{"compound": "MoWN2", "space_group": "P3m1", "system": "periodic 2/2 multilayer", "method": "DFT-PBE", "density [g/cm³]": 12.55, "mean distance to the nearest neighbour [Å]": 2.162, "lattice constant a [Å]": 2.859, "lattice constant c [Å]": 11.51, "mean distance from Mo to its 6 nearest neighbours [Å]": 2.195, "mean distance from W to its 6 nearest neighbours [Å]": 2.185}
{"compound": "HfTiTa2N4", "space_group": "Pmm2", "system": "periodic 1/1 multilayer", "method": "DFT-PBE", "density [g/cm³]": 12.48, "mean distance to the nearest neighbour [Å]": 2.196, "lattice constant a [Å]": 3.011, "lattice constant b [Å]": 5.475, "lattice constant c [Å]": 5.202, "mean distance from Hf to its 6 nearest neighbours [Å]": 2.232}
{"compound": "Li2TaNbN2Cl2", "space_group": "P3m1", "system": "periodic 2/2 multilayer", "method": "DFT-PBEsol", "density [g/cm³]": 6.051, "mean distance to the nearest neighbour [Å]": 2.226, "lattice constant a [Å]": 3.049, "lattice constant c [Å]": 26.35, "mean distance from Nb to its 6 nearest neighbours [Å]": 2.355, "mean distance from Ta to its 6 nearest neighbours [Å]": 2.358}
{"compound": "Mn2CuCoSn2", "space_group": "P-6m2", "method": "DFT-PBE", "density [g/cm³]": 8.408, "mean distance to the nearest neighbour [Å]": 2.595, "lattice constant a [Å]": 4.402, "lattice constant c [Å]": 5.528, "mean distance from Sn to its 11 nearest neighbours [Å]": 2.774}
{"compound": "MgCdPbZnTe4", "space_group": "Cm", "system": "periodic 2/2 multilayer", "method": "DFT-PBE", "density [g/cm³]": 5.399, "mean distance to the nearest neighbour [Å]": 2.794, "lattice constant a [Å]": 15.95, "lattice constant b [Å]": 4.605, "lattice constant c [Å]": 15.44, "β of the conventional cell [°]": 93.50}
{"compound": "HfBiZn", "space_group": "P4/mmm", "system": "periodic 1/1 multilayer", "method": "DFT (r2SCAN)", "density [g/cm³]": 10.98, "mean distance to the nearest neighbour [Å]": 3.048, "lattice constant a [Å]": 3.255, "lattice constant c [Å]": 12.93, "mean distance from Bi to its 4 nearest neighbours [Å]": 3.214, "mean distance from Hf to its 4 nearest neighbours [Å]": 2.868}
{"compound": "NbWSe4", "space_group": "P-6m2", "method": "PBE+D3(BJ)", "density [g/cm³]": 8.034, "mean distance to the nearest neighbour [Å]": 2.562, "lattice constant a [Å]": 3.345, "lattice constant c [Å]": 12.64, "mean distance from Se to its 3 nearest neighbours [Å]": 2.562}
{"compound": "Al2AsP", "space_group": "Pmmm", "system": "periodic 3/3 multilayer", "method": "DFT-PBE", "density [g/cm³]": 3.799, "mean distance to the nearest neighbour [Å]": 2.547, "lattice constant a [Å]": 3.636, "lattice constant b [Å]": 5.199, "lattice constant c [Å]": 11.09, "mean distance from P to its 6 nearest neighbours [Å]": 2.551}
{"compound": "TaWN", "space_group": "P3m1", "system": "3 + 3 superlattice", "method": "DFT (LDA)", "density [g/cm³]": 17.09, "mean distance to the nearest neighbour [Å]": 2.146, "lattice constant a [Å]": 2.900, "lattice constant c [Å]": 15.16, "mean distance from Ta to its 3 nearest neighbours [Å]": 2.162, "mean distance from W to its 3 nearest neighbours [Å]": 2.138}
{"compound": "Pb4GeCSn2", "space_group": "P3m1", "system": "periodic 1/1 multilayer", "method": "DFT (r2SCAN)", "density [g/cm³]": 7.534, "mean distance to the nearest neighbour [Å]": 2.589, "lattice constant a [Å]": 4.398, "lattice constant c [Å]": 15.14, "mean distance from Ge to its 4 nearest neighbours [Å]": 2.698, "mean distance from C to its 4 nearest neighbours [Å]": 2.487}
{"compound": "Mg2LiAu", "space_group": "R-3m", "system": "periodic 4/4 multilayer", "method": "DFT-PBEsol", "density [g/cm³]": 5.822, "mean distance to the nearest neighbour [Å]": 2.783, "lattice constant a [Å]": 4.649, "lattice constant c [Å]": 46.18, "mean distance from Li to its 8 nearest neighbours [Å]": 2.893, "mean distance from Au to its 8 nearest neighbours [Å]": 2.831}
{"compound": "Sn2Ge2SSeTe2", "space_group": "Pm", "system": "4 + 4 superlattice", "method": "rev-vdW-DF2", "density [g/cm³]": 5.673, "mean distance to the nearest neighbour [Å]": 2.713, "lattice constant a [Å]": 4.612, "lattice constant b [Å]": 4.137, "lattice constant c [Å]": 22.98, "β of the conventional cell [°]": 90.38}
{"compound": "PtAu", "space_group": "Cmme", "system": "periodic 2/2 multilayer", "method": "DFT-PBEsol", "density [g/cm³]": 20.20, "mean distance to the nearest neighbour [Å]": 2.750, "lattice constant a [Å]": 2.775, "lattice constant b [Å]": 4.803, "lattice constant c [Å]": 9.670, "mean distance from Au to its 10 nearest neighbours [Å]": 2.792}
{"compound": "AlInPBr", "space_group": "Pm", "system": "periodic 2/2 multilayer", "method": "DFT-PBEsol", "density [g/cm³]": 4.255, "mean distance to the nearest neighbour [Å]": 2.508, "lattice constant a [Å]": 4.623, "lattice constant b [Å]": 3.964, "lattice constant c [Å]": 10.76, "β of the conventional cell [°]": 90.46}
{"compound": "LuSbPNF2", "space_group": "Pmm2", "system": "periodic 1/1 multilayer", "method": "DFT-PBE", "density [g/cm³]": 6.298, "mean distance to the nearest neighbour [Å]": 2.180, "lattice constant a [Å]": 3.749, "lattice constant b [Å]": 3.900, "lattice constant c [Å]": 6.848, "mean distance from N to its 2 nearest neighbours [Å]": 2.161}
{"compound": "CsKAl2F8", "space_group": "P-4m2", "system": "periodic 2/2 multilayer", "method": "DFT (r2SCAN)", "density [g/cm³]": 3.038, "mean distance to the nearest neighbour [Å]": 1.887, "lattice constant a [Å]": 7.318, "lattice constant c [Å]": 7.716, "mean distance from K to its 8 nearest neighbours [Å]": 2.852, "mean distance from Cs to its 8 nearest neighbours [Å]": 3.037}
{"compound": "SnPbP2", "space_group": "P2/m", "system": "periodic 1/1 multilayer", "method": "DFT-PBE", "density [g/cm³]": 5.657, "mean distance to the nearest neighbour [Å]": 2.449, "lattice constant a [Å]": 7.305, "lattice constant b [Å]": 4.226, "lattice constant c [Å]": 7.375, "β of the conventional cell [°]": 90.35}
{"compound": "Nb6AlGa", "space_group": "P-4m2", "system": "periodic 2/2 multilayer", "method": "DFT-PBEsol", "density [g/cm³]": 8.061, "mean distance to the nearest neighbour [Å]": 2.624, "lattice constant a [Å]": 5.133, "lattice constant c [Å]": 10.23, "mean distance from Ga to its 12 nearest neighbours [Å]": 2.867, "mean distance from Al to its 12 nearest neighbours [Å]": 2.865}
{"compound": "MoWRu4Co2", "space_group": "P-6m2", "system": "periodic 2/2 multilayer", "method": "DFT-PBE", "density [g/cm³]": 12.11, "mean distance to the nearest neighbour [Å]": 2.611, "lattice constant a [Å]": 2.731, "lattice constant c [Å]": 34.06, "mean distance from Mo to its 12 nearest neighbours [Å]": 2.725, "mean distance from W to its 12 nearest neighbours [Å]": 2.732}
{"compound": "Li2BrCl", "space_group": "P-3m1", "system": "periodic 3/3 multilayer", "method": "DFT-PBE", "density [g/cm³]": 2.824, "mean distance to the nearest neighbour [Å]": 2.660, "lattice constant a [Å]": 3.776, "lattice constant c [Å]": 18.47, "mean distance from Cl to its 6 nearest neighbours [Å]": 2.624, "mean distance from Br to its 6 nearest neighbours [Å]": 2.714}
{"compound": "HfMoV2O8", "space_group": "C222", "system": "1 + 1 superlattice", "method": "DFT-PBEsol", "density [g/cm³]": 5.832, "mean distance to the nearest neighbour [Å]": 1.941, "lattice constant a [Å]": 5.461, "lattice constant b [Å]": 9.647, "lattice constant c [Å]": 5.452, "mean distance from Mo to its 6 nearest neighbours [Å]": 1.944}
{"compound": "Li2MgAg", "space_group": "Pmmm", "system": "periodic 3/3 multilayer", "method": "DFT-PBE", "density [g/cm³]": 3.355, "mean distance to the nearest neighbour [Å]": 2.832, "lattice constant a [Å]": 3.930, "lattice constant b [Å]": 4.278, "lattice constant c [Å]": 12.90, "mean distance from Mg to its 8 nearest neighbours [Å]": 2.943}
{"compound": "SrPbBiTaO6", "space_group": "Cm", "system": "1 + 1 superlattice", "method": "DFT-PBEsol", "density [g/cm³]": 7.854, "mean distance to the nearest neighbour [Å]": 2.083, "lattice constant a [Å]": 6.289, "lattice constant b [Å]": 6.451, "lattice constant c [Å]": 8.197, "β of the conventional cell [°]": 96.88}
{"compound": "VNbCN", "space_group": "Pm", "method": "DFT-PBEsol", "density [g/cm³]": 7.162, "mean distance to the nearest neighbour [Å]": 2.128, "lattice constant a [Å]": 4.978, "lattice constant b [Å]": 2.747, "lattice constant c [Å]": 5.761, "β of the conventional cell [°]": 90.01}